Simulation summary

We ran LC-ωPBE-D3(BJ)/SMD//B3LYP-D4 with no outer waters on the aqueous conversion of [Zr(C3H2O4)2(OH)(H2O)2]⁻ (pentagonal bipyramidal, singlet, ligand bound by 4 carboxyl O) to [Zr(C3H2O4)2(OH)(H2O)]⁻ (octahedral, singlet, ligand bound by 4 carboxyl O) (balanced by liquid water; ligand, in any protonation state: malonate) (remark: not checked against measurements) and found that its ΔG° at 25 °C is -6.9 kJ/mol.
We ran PBE0-D3(BJ)/SMD//B3LYP-D4 on the aqueous cleavage of the Ge-O bond of Ge(OH)3-OH by H2O2 (keeping its O-O bond) (3 further explicit waters, etchant at 1 mol/L, associative path) (remark: this method missed its lab check; in ωB97M-V/SMD it lies below a neighboring minimum, so is no barrier from that side) and found that its Gibbs free energy of the first transition state (Ge-O bond formation and H transfer) relative to the separated reactants at 25 °C is 46.9 kJ/mol.
We ran r2SCAN+rVV10 on the reaction Si-H* + Ge2H6 → Si-GeH3* + GeH4 (ligand exchange on a hydrogen-ended surface; GeH3 = germyl) on Si(100)-2×1 fully terminated by H–Si–Si–H dimers (1.18 nm² supercell) (remark: its k-points omit Γ, so the gap may be too wide) and found that its energy of the slab's highest occupied state with respect to vacuum prior to reaction is -5.26 eV, its slab ε_LUMO referenced to the vacuum level (before reaction) is -3.56 eV and its highest occupied level of the slab relative to the vacuum level after the reaction and removal of any gaseous product is -5.44 eV.
We ran ωB97M-V/SMD//B3LYP-D4 on the second intermediate that forms as the H2PO4⁻ ion splits the Si–N bond of an aqueous Si(NH2)2F-N(SiH3)2 cluster used to model Si3N4 (3 further explicit waters, etchant at 1 mol/L, associative path; at this point: adduct) and found that its Wiberg bond index of the Si–N bond to the leaving group is 0.72, its intrinsic atomic orbital (IAO) charge on the Si center is 1.85 e, its partial charge on the leaving nitrogen from intrinsic atomic orbital analysis is -1.34 e and its Si-O WBO (newly formed bond) is 0.72.
We ran ωB97M-V//r2SCAN+rVV10 on the etch step (*N)2(*NH)Si(NH2) + HCl(g) + H2O(g) → (*N)2(*NH)SiCl + H2O(g) + NH3(g) (HCl replacing NH2, with H2O as the proton's relay) on NH2/NH-terminated β-Si3N4(0001) (6.0 and 6.0 nm⁻², respectively) (1.50 nm² surface cell) (remark: r2SCAN+rVV10 missed its lab check on barriers; a higher saddle may lie on the way; the saddle covers only a later part of the step) and found that its E(TS) − E(adsorbed state) is 2.03 eV and its relative energy of the transition state, with the separated reactants as zero is 0.41 eV.
When a Ta atom (in C12H29N3Ta; bonded to 3 N, and to 2 O of the surface) of the adsorbed product of the step O-H* + Ta(NtBu)(NEt2)3 → O-Ta(NtBu)(NEt2)2* + HNEt2 on OH-terminated m-ZrO2(-111) (4.5 bridging OH nm⁻²) (adsorbed at a surface density of 0.75 × 10¹⁴ per cm²) is calculated with r2SCAN+rVV10 (remark: the product may have lower forms), the shortest Ta–N bond is 1.94 Å, the longest Ta–N bond length is 2.03 Å, the shortest adsorbate–surface Ta–O distance is 1.88 Å, the longest Ta–O(surf) bond length is 2.14 Å and the perpendicular height above the outermost heavy atom of the adsorbate-free substrate is 1.1 Å.
We ran transition-state theory on HSE06-D3(BJ)//r2SCAN+rVV10 on the reaction CH2* → CH* + H* (decomposition of an adsorbed fragment; the group's H moves to a surface Ge atom that is two bonds from its site) bridging the two atoms of one dimer (Ge and Ge) on otherwise clean Ge(001)-2×1 (2.56 nm² cell) (remark: r2SCAN+rVV10 missed its lab check on barriers; other bonds change too; the surface rearranged as it relaxed) and found that its log10 of the rate coefficient in s⁻¹ for crossing the barrier from the path's starting point at 300 °C is -9.6, its log10 of the rate coefficient in s⁻¹ for crossing the barrier from the path's starting point at 400 °C is -6.2 and its log10 of the rate coefficient in s⁻¹ for crossing the barrier from the path's starting point at 500 °C is -3.7.
When the gas-phase insertion Ti(N(CH3)2)2Cl2 + SiF2 → Ti(N(CH3)2)2(SiClF2)Cl is calculated with transition-state theory with Eckart tunneling on ωB97M-V//ωB97X-D3(BJ) (remark: this method missed its lab check on rates; a lower saddle may exist; overstated, as the saddle lies below the reactants; may be far slower at low pressure), the log10(k∞/k_coll) at 100 °C is -4.0, the log10(k∞/k_coll) at 200 °C is -4.4, the log10(k∞/k_coll) at 300 °C is -4.7 and the log10(k∞/k_coll) at 400 °C is -4.9.
When Si on Al's site near the interface of amorphous Al2O3 on amorphous SiO2 (1.0 Å into the amorphous Al2O3 from interface 2, at a site bonded to 4 O) is calculated with TASK (remark: one site in one model; the same calculation in HSE06 missed its lab check), the disproportionation energy U_eff for 2 D^q → D^(q+1) + D^(q−1), q = 0 is -0.92 eV.
When a C atom (bonded to O and S, and to Si and Ti of the surface) of intact adsorbed COS on bare C54-TiSi2(001) (coverage 0.64 per nm²) is calculated with RPBE ΔSCF on r2SCAN+rVV10 geometries (remark: not checked against measurements; the thin slab distorts; the surface is metastable, as it has a lower form; partly dissociated, with a bond stretched by over 18%), the C 1s CLS with the bare substrate's work function added, vs. gaseous COS (C site bonded to O and S) is -6.34 eV.
When near-interface O vacancy in SiO2/Si(110) (4.3 Å from interface 1 in a-SiO2, coordinated by 2 Si) is calculated with DFT-HSE06 (remark: one site in one model; this method missed its lab check), the 29Si isotropic hyperfine interaction at the main spin-bearing atom, charge state +1 is -1203.6 MHz.
We ran RPBE on RuSi (Pm-3m) (in compression along [111], other stresses relaxed) (remark: past the first instability in r2SCAN) and found that its σ_true (compression positive) at compressive strain ε = 12% is 66.3 GPa, its σ_true (compression positive) at compressive strain ε = 14% is 89.8 GPa, its σ_true (compression positive) at compressive strain ε = 16% is 117.9 GPa, its σ_true (compression positive) at compressive strain ε = 18% is 150.8 GPa, its σ_true (compression positive) at compressive strain ε = 20% is 188.6 GPa and its σ_true (compression positive) at compressive strain ε = 22% is 230.3 GPa.
When an O atom (bonded to 2 Ga; 3.14 Å from the defect) at an O vacancy holding one H (charge +1; as H on metal; the missing O was bonded to 1 In and 2 Zn; nearest metals Zn at 1.9 Å, Zn at 1.9 Å, In at 2.8 Å, Ga at 3.2 Å and Ga at 3.4 Å) in amorphous phase of In-Ga-Zn-O with 1:1:2 cation stoichiometry is calculated with DFT-r2SCAN (remark: not checked against measurements; a learned potential made the glass; without the cell's charged background, about 0.2 eV higher per unit of positive charge; with the core hole its sign may differ), the O 1s binding energy shift without final-state effects, relative to the O average in the defect-free film is -0.47 eV and the initial-state O 1s core-level binding energy shift relative to the same atom in the defect-free structure is -0.03 eV.
When Ni on Hf's site in HfSiO4 (I41/amd) (net spin 3 μB at charge -1 and 2 μB at charge -2) is calculated with HISS (remark: this method missed its lab check), the (-1/-2) defect level above the top of the valence band is 1.85 eV and the (-1/-2) defect level below the bottom of the conduction band is 6.35 eV.
When Ta on Al's site near the interface of amorphous Al2O3 on amorphous InGa3Zn2O8 (0.1 Å into the amorphous InGa3Zn2O8 from interface 1, at a site bonded to 5 O) is calculated with TASK (remark: one site in one model; shallow levels aren't counted), the stable charge state q for any EF in the a-InGa3Zn2O8 gap is 2 e.
We ran ωB97X-D3(BJ) on the transition state of the gas-phase protolysis MnCp2 + CH3C(O)OH → Mn(CH3C(O)O)Cp + CpH (sextet path) and found that its r_Mn–C (breaking bond) is 2.42 Å, its Mayer bond order (MBO) of the Mn–C bond being broken is 0.71, its r_H–O (breaking bond) is 1.28 Å, its Mayer bond order (MBO) of the H–O bond being broken is 0.41, its distance between the Mn and O atoms of the bond being made is 2.03 Å and its Mayer bond order of the forming Mn-O bond is 0.40.